Computed values

| crystal | space group | system | method | computed smallest direct gap [eV] | experiment |
|---|---|---|---|---|---|
| theta-aluminum oxide | - | +1% uniaxial strain along [010] | r2SCAN | 5.783 | unstrained Al2O3 (α, R-3c): band gap = 8.8 eV (direct) |
| NaLiO | P63/mmc | - | HSE06@PBE | 4.467 | - |
| Ti2SnO6 | C222 | - | PBEsol | 3.584 | - |
| Ca3ZnO4 | Pm-3m | - | LDA | 1.056 | - |
| ordered W0.5Mo0.5STe | P3m1 | - | GW (G0W0 from PBE) | 1.696 | - |
| mercuric sulfate (HgSO4) | F-43m | - | HSE06 | 3.897 | - |
| W3MoSe8 | P-6m2 | - | r2SCAN | 1.382 | - |
| sodium molybdate (Na2MoO4) | Fd-3m | +0.75% biaxial strain in the (111) plane | PBE0@PBE | 6.921 | unstrained Na2MoO4 (Fd-3m): optical gap = 4.57 eV (absorption edge from [F(R)hv]^2 plot, UV-Vis diffuse reflectance) |
| ordered CdS0.25Se0.25Te0.5 | R3m | +3% biaxial strain in the (0001) plane | PBE | 0.212 | - |
| boron subphosphide (B6P) | R-3m | -0.5% uniaxial strain along [0001] | HSE06 | 3.470 | - |
| SnGeSi10 | Cm | - | HSE06 | 0.858 | - |
| ordered Sn0.125Ge0.875Se | Cm | +2.4% biaxial strain in the (001) plane | PBE0@PBE | 2.361 | - |
| Zr3SnPb2O9 | P-3m1 | - | HSEsol | 3.176 | - |
| ordered Cd0.5Zn0.5CS3 | R-3 | - | optB88-vdW | 1.219 | - |
| ZrO2 | P42/nmc | - | r2SCAN | 4.675 | ZrO2 (tetragonal, P42/nmc): smallest direct gap = 5.87 eV (film, nanostructure, 5 nm layers in Al2O3 nanolaminate, Al2O3 absorption subtracted, optical transmission and reflection) |
| Zn5MgS6 | Cm | +1% uniaxial strain along [001] | HSE06@PBE | 3.288 | - |
| 14H-silicon carbide | - | +1.5% biaxial strain in the (10-10) plane | PBE0@PBE | 4.579 | unstrained SiC (cubic, F-43m): smallest direct gap = 6.0 eV (300 K) |
| Sb2AsPO10 | C2 | +1.5% uniaxial strain along [001], other dimensions held | HSE06@PBE | 3.646 | - |
| AsPTe3 | C2/m | - | PBE+D3(BJ) | 0.282 | - |
| ordered K0.5Li0.5BiO3 | R3 | - | HSE06@PBE | 0.992 | - |
| Zr7P4O8 | P-1 | +1.5% uniaxial strain along [010] | PBEsol | 0.827 | - |
| TiZn2GeO6 | R3 | - | mBJ | 3.621 | - |
| stibiocolumbite (SbNbO4) | - | +1% biaxial strain in the (001) plane, other dimensions held | HSE06@PBE | 4.170 | unstrained SbNbO4 (Pna21): band gap = 3.1 eV (powder) |
| tetrabromosilane (SiBr4) | P-43m | - | LDA | 3.026 | - |